Calculated properties

| compound | symmetry | system | functional | remark | result |
|---|---|---|---|---|---|
| PtNiCu2 | Cm, no. 8 | - | PET-OMat-S (machine-learned potential) | - | modulus of rigidity (Hill average) 62.22 GPa; Young's modulus E in the Hill approximation 167.3 GPa; Poisson's ratio ν_H in the Hill approximation 0.344; polycrystalline longitudinal elastic wave velocity v_l 4.576 km s⁻¹; shear sound speed (polycrystalline) 2.230 km s⁻¹; θ_D^el 320.2 K |
| InAl2Sb3 | I-4m2, no. 119 | - | r2SCAN | - | average volume per atom 31.3 A^3/atom |
| W2MoSi6 | C222, no. 21 | - | PET-MAD-S 1.6 (machine-learned potential) | - | average volume per atom 13.3 A^3/atom |
| (11-20) LiPt surface | P-6m2, no. 187 | t_film = 4.1 Å | MACE-MPA-0 (machine-learned potential) | - | surface energy per unit area 1.51 J/m² |
| CrAlO2Cl2 | Pmm2, no. 25 | nitrogen dopant on an oxygen site (site 2 of 2), 25% N doping | r2SCAN+rVV10 | - | net spin magnetisation per cell 5 μB; maximum atom-resolved spin moment 2.644 μB |
| InGaN2 | Cm, no. 8 | - | GFN1-xTB (tight binding) | - | average volume per atom 14.9 A^3/atom |
| TaInS2 | P-6m2, no. 187 | - | PET-MAD-S 1.6 (machine-learned potential) | - | average volume per atom 20.9 A^3/atom |
| Pb2SeSO6 | Pm, no. 6 | - | r2SCAN+rVV10 | - | electron band mass 0.58 m0 |
| WMo3Te8 | Pmm2 | neutral Te vacancy (site 2 of 4), 24-atom cell | HSE06@PBE | - | computed largest energy gap near the Fermi level 0.564 eV; computed highest occupied to lowest unoccupied eigenvalue gap 0.564 eV |
| In2AlP2As | P3m1, no. 156 | neutral arsenic monovacancy, 24-atom simulation cell | PBE | doubtful: the moment doesn't fit the electron count, so bands are partly filled on this k-mesh | net spin magnetisation per cell 0.760 μB; maximum atom-resolved spin moment 0.079 μB |
| (110) PtCdPb surface | F-43m, no. 216 | t_film = 4.6 Å | PBEsol | - | density of states within about 0.2 eV of the Fermi energy 0.839 states/eV per atom |
| (10-10) ScCuSi surface | P-62m, no. 189 | t_film = 5.5 Å | r2SCAN | doubtful: it includes the strain energy of another functional's geometry | surface energy per unit area 1.97 J/m² |
| Ti3NiSi4 | Pm | - | LDA | - | density of states within about 0.4 eV of the Fermi energy 0.516 states/eV per atom |
| (010) SiGe surface | Imm2, no. 44 | 5.9 Å film with H-terminated surfaces | PBE | - | VBM depth below vacuum 4.76 eV |
| face-centered cubic lead | - | - | PW91 | - | density of states within about 0.2 eV of the Fermi energy 0.493 states/eV per atom; average v_F 14.24 10⁵ m/s |
| Zr3SSe5 | Cm, no. 8 | - | HSE06@PBE | - | computed energy band gap 0.96 eV |
| ScGa2Al3N6 | Cm, no. 8 | neutral gallium monovacancy (site 1 of 2), 36-atom simulation cell, with respect to the elemental phases | PET-OMat-S (machine-learned potential) | - | defect formation enthalpy ΔH_f 7.22 eV |
| A15 Mo3Ga | Pm-3n, no. 223 | neutral molybdenum-on-gallium antisite, 32-atom simulation cell | LAK | - | density of states within about 0.4 eV of the Fermi energy 0.494 states/eV per atom |
| RuIr3O8 | Cmmm, no. 65 | neutral oxygen monovacancy (site 2 of 3), 24-atom simulation cell, with respect to the elemental phases | PBE | - | defect formation enthalpy ΔH_f 3.34 eV |
| Li3Si2 | P4/mbm, no. 127 | - | PBEsol | - | average volume per atom 15.3 A^3/atom |
| Li2PdH4 | I4/mmm | - | PBEsol | doubtful | hole effective mass (harmonic mean over directions) 1.119 m0 |
| Ge3N4 | I-43d | Bi substituting for Ge, 1 in 12 | PBE0 | doubtful | net spin magnetisation per cell 0.500 μB; maximum atom-resolved spin moment 0.079 μB |
| AlInGa2Sb3As | Pm | - | PBEsol | - | average volume per atom 28.6 A^3/atom |
| Ca6PBiCl6 | P4/mmm, no. 123 | neutral phosphorus-on-chlorine antisite (site 3 of 3), 28-atom simulation cell, with respect to the elemental phases | PET-OMat-S (machine-learned potential) | - | defect formation enthalpy ΔH_f 4.53 eV |